Computed values

| Formula | System | Theory | Remark | l = 0 component of the spin population in the atom's PAW augmentation sphere [electrons] | p-projected spin density integrated over the atomic PAW sphere [electrons] | l = 2 spin population in the atom's PAW augmentation sphere [electrons] |
|---|---|---|---|---|---|---|
| InGaZnO4 in a low-density amorphous state at 5.53 g/cm³ | In atom (neighbours O at 2.05, 2.06, 2.19, 2.26, 2.30 and 2.52 Å; nearest metal In at 3.10 Å; 4.59 Å from the defect) at an O vacancy (charge +1; the missing O was bonded to 2 In and 1 Ga; nearest metals In at 1.9 Å, In at 2.2 Å, Ga at 2.9 Å, Ga at 3.2 Å and Zn at 3.2 Å) | LAK on r2SCAN geometries | a learned potential made the glass; this form is never the stable one in HSE06 | 0.001 | 0.000 | 0.000 |